DFT results

When Ba2ZrTiO6 (Amm2, no. 38) (+2% biaxial strain parallel to (001)) is calculated with GGA-PBE, the atomic volume is 15.0 Å³/atom.